DFT results

At the PBEsol ΔSCF on r²SCAN+rVV10 geometries level, a surface Hf atom (bonded to 6 O, and to O of the adsorbate; 1.0 Å below the adsorbate-free surface's top heavy atom; one of 2 alike) beside intact adsorbed acetylacetone (enol) on bare monoclinic HfO2(-111) (coverage 0.76 per nm²) (remark: its lab check passed, but had no case like this; at best metastable, as a reacted form is lower; less sure for a transition metal in a compound) shows a Hf 4f7/2 CLS relative to the substrate component of 0.04 eV.

At the PBEsol ΔSCF on r²SCAN+rVV10 geometries level, a Hf atom (bonded to 4 F, and to 3 O of the surface) of intact adsorbed HfF4 on dried non-crystalline SiO₂ with strained, surface-exposed Si and free OH at an areal density of 1.4 nm⁻² (coverage 0.69 per nm²) (remark: not checked against measurements; one small patch, and a learned potential made the glass; the surface is metastable, as it has a lower form; partly dissociated, with a bond stretched by over 18%; at best metastable, as a reacted form is lower; less sure for a transition metal in a compound) shows a Hf 4f7/2 core-level shift with respect to Hf bound to 4 F atoms in gaseous HfF₄ of -1.51 eV.